Computed values

- Si: silicon with 3 Si added, structure d2a00b: DFT (r2SCAN) energy relative to the initial configuration -1.46 eV